Al1 N6 Sc3 Y2 (space group Cm, monoclinic) by GGA-PBEsol (remark: doubtful: it includes the strain energy of another functional's geometry) -> formation enthalpy -1.83 eV/atom
C3 Si2 Ti1 (space group P3m1, trigonal) by LDA (remark: doubtful: it includes the strain energy of another functional's geometry) -> formation enthalpy 0.45 eV/atom
Al3 Ir1 Mn3 Sn1 (space group P-6m2, hexagonal), (0001) plane strained biaxially by -2.4% by MACE-MPA-0 (machine-learned potential) -> strain energy 11.62 meV per atom, half-trace of the in-plane stress tensor (compression negative) -5.735 GPa
Cd3 S2 Se1 (space group P-3m1, trigonal), (10-10) plane strained biaxially by +0.5% by PET-OMat-S (machine-learned potential) -> strain energy 0.386 meV per atom, half-trace of the in-plane stress tensor (compression negative) 0.567 GPa